How well do first-principles methods describe La2Be2O5 (C2/c)?

Static dielectric constant: calculated: r²SCANh 35.3; r²SCAN 36.8 | expt.: 25
Density: calculated: PBEsol 6.18 g/cm³; HSE06 6.11 g/cm³; HSEsol 6.25 g/cm³; r²SCAN 6.07 g/cm³; r²SCANh 6.1 g/cm³ | expt.: 6.061 g/cm³ (monoclinic, single crystal)
Lattice thermal conductivity at 300 K: calculated: r²SCAN 2.7 W/(m K); Slack's formula on r²SCAN's elastic constants 8.6 W/(m K); Boltzmann equation in r²SCAN 2.71 W/(m K); Boltzmann equation in the hybrid HSE06, by the Boltzmann equation in HSE06 2.27 W/(m K) | expt.: 0.047 W/(cm K), or 4.7 W/(m K) (thermal conductivity, monoclinic, single crystal); 5 W/(m K) (thermal conductivity, laser rod material)